First-principles data

| Compound | Space group | System | Functional | Remark | Result |
|---|---|---|---|---|---|
| gaseous HfF4(AsH3) | - | name: (arsine)tetrafluorohafnium | ωB97M-V//ωB97X-D3(BJ) | - | proportion of As 4p character in the vertically ionised molecular orbital 58 %; proportion of F 2p character in the vertically ionised molecular orbital 17 %; proportion of H 1s character in the vertically ionised molecular orbital 10 %; proportion of As 4s character in the vertically ionised molecular orbital 10 %; root-mean-square radius of the orbital emptied on vertical ionisation 1.9 Å |
| alpha-quartz SiO2 | P3221 | C on Si's site next to S on O's site, charge 0, C1 symmetry, local vibrational mode: the highest of 3, in a phonon gap | PBEsol at r2SCAN's lattice | its lab check passed, but had no case like this | harmonic frequency 992 cm^-1 |